First-principles data

Task: estimate the r2SCAN result for trisodium vanadate [P-421c, tetragonal].
Answer: density ρ 2.98 g/cc, formation energy with respect to competing phases 42 meV/atom and cohesive energy (E_coh) 4.71 eV/atom
In experiments on Na3VO4 (cubic), the density is 2.722 g/cm³.

Task: estimate the PBE result for NaCl-type zirconium monophosphide.
Answer: density ρ 5.49 g/cc, cohesive energy (E_coh) 6.22 eV/atom and electronic density of states at the Fermi level N(EF) 0.47 per eV per atom
In experiments on it, the density is 5.43 g/cm³ (α, X-ray).

Q: What does r2SCAN give for Nb2Mo3Si2N8 [P-6m2, hexagonal] (no spin)?
A: The density ρ is 6.54 g/cc, the cohesive energy (E_coh) is 6.08 eV/atom and the electronic density of states at the Fermi level N(EF) is 0.153 per eV per atom.

Task: estimate the r2SCAN+rVV10 result for Cs2CuI3 [Cmcm, orthorhombic].
Answer: density ρ 4.78 g/cc, formation energy with respect to competing phases 28 meV/atom and cohesive energy (E_coh) 2.92 eV/atom

Task: estimate the r2SCAN result for Rb2ScInO4 [C2/m].
Answer: density ρ 5.42 g/cc, formation energy with respect to competing phases 22 meV/atom and cohesive energy (E_coh) 4.72 eV/atom

Task: estimate the r2SCAN result for ReMn2Ir3 [P4/mmm, tetragonal].
Answer: density ρ 17.25 g/cc, formation energy with respect to competing phases 31 meV/atom, cohesive energy (E_coh) 6.28 eV/atom and electronic density of states at the Fermi level N(EF) 0.54 per eV per atom

Q: What does r2SCAN+rVV10 give for CaRu2As2 [I4/mmm, tetragonal]?
A: The density ρ is 7.29 g/cc, the formation energy with respect to competing phases is -73 meV/atom, the cohesive energy (E_coh) is 5.08 eV/atom and the electronic density of states at the Fermi level N(EF) is 0.27 per eV per atom.

Q: What does r2SCAN give for CaMgF4 [C2/c, monoclinic]?
A: The density ρ is 3.19 g/cc, the formation energy with respect to competing phases is 37 meV/atom and the cohesive energy (E_coh) is 5.22 eV/atom.